Simulation summary

We ran DFT-r2SCAN on ordered Ge$_{1.5}$Sn$_{0.5}$O$_{3}$ (space group R$\bar{3}$, No. 148) (remark: doubtful) and found that its Debye characteristic temperature from elastic data is 544.2 K.

We ran DFT-r2SCAN on CaSn$_{2}$S$_{3}$ (space group I4/mmm, No. 139) (+1.5% uniaxial strain along [100]) and found that its average volume per atom is 24 Å3/atom.

When Cu$_{2}$CdGeTe$_{4}$ (space group I$\bar{4}$2m, No. 121) (-1.6% uniaxial strain along [001]) is calculated with DFT-r2SCAN (remark: without LO-TO splitting), the ω$_{max}$(Γ) is 224 cm⁻¹.

Measurements on unstrained As2Se3 (P21/c) find a band gap of 1.8 eV. When monoclinic As2Se3 (space group P21/c) (+0.75% biaxial strain in the (010) plane) is calculated with HSE06+D3(BJ), the calculated band-gap energy is 2.1 eV.